| Crystal | Space group | System | Functional | ΔHf [eV per atom] |
|---|---|---|---|---|
| Zn₃O₂Se | P2₁, monoclinic | no spin | r²SCAN+rVV10 | -1.30 |
| ScVWO₇ | C2/m, monoclinic | - | r²SCAN+rVV10 | -2.79 |